{"compound": "chalcopyrite AgGaS2", "space_group": "I-42d", "system": "carriers: electrons", "method": "HSE06 with spin-orbit coupling where it matters, at 300 K", "density-of-states mass of the electrons in HSE06 [mₑ]": 0.20}
{"compound": "ψ-Au3In2(01-12)", "method": "r2SCAN+rVV10", "surface energy [J/m2]": 1.0}
{"compound": "wurtzite-derived ZnSiN2", "method": "r²SCAN", "static dielectric constant": 9}
{"compound": "K2Sr2Si2O7(10-12)", "space_group": "P-31m", "method": "r²SCAN", "surface energy [J/m2]": 0.9}
{"compound": "lithium nickel aluminum oxide Li2Ni3AlO6", "space_group": "C2", "method": "HSE06, on the structure from r2SCAN+U", "electronic permittivity": 4.73}
{"compound": "half-Heusler NbCoSb", "method": "r²SCAN", "formation energy [eV/atom]": -0.2}
{"compound": "Li2Er2B2SeO10", "space_group": "P21/c", "method": "r²SCAN", "remark": "4f moments left out", "net magnetic moment [μB/atom]": 0.0}
{"compound": "aluminate sodalite Ca4Al6O12Te", "method": "r2SCANh", "net magnetic moment [μB/atom]": 0.0}
{"compound": "Dy2TeS2", "space_group": "Immm", "method": "HSE06", "density [g/cm³]": 5.70, "energy above competing phases [meV/atom]": 1}
{"compound": "beryllium arsenide BeAs2", "space_group": "I4_122", "method": "r2SCAN+rVV10", "formation energy [eV/atom]": 0.0}
{"compound": "rubidium copper tantalum telluride Rb2CuTaTe4", "space_group": "Fddd", "method": "derived from AMSET without the carriers' screening of phonons (r2SCAN's bands fitted to HSE06's, with spin-orbit coupling), and from the phonons' Boltzmann equation (r2SCAN+rVV10)", "peak figure of merit with electrons at 600 K for the lattice scaled from 300 K": 0.438}
{"compound": "hafnium iron germanide HfFe6Ge6", "space_group": "P6/mmm", "system": "(10-11) slab", "method": "r²SCAN", "work function [eV]": 4.6}